1. rock-salt thorium mononitride in Fm-3m, wavelength: 633, thickness: 10: r²SCAN polarization contrast in reflectance at 633 nm 0 points
2. Li5MgPd3GeSb2 in Imm2: r2SCAN+rVV10 polarization contrast in reflectance at 633 nm 13 points, color coordinate difference a* − b* 61
3. Zr2TiS3Cl3 in Pmmn, wavelength: 633, thickness: 10: r2SCAN+rVV10 polarization contrast in reflectance at 633 nm 57 points
4. Sr6MgNiAg4 in Amm2: r²SCAN polarization contrast in reflectance at 633 nm 9 points, mean imaginary relative permittivity ε″ due to interband transitions in the 800–2500 nm range 28.8, average 700–1350 nm optical absorption per particle volume for a small spherical nanoparticle in water 7.3 μm² per μm³, average 400–700 nm optical absorption per particle volume for a small spherical nanoparticle in water 37.8 μm² per μm³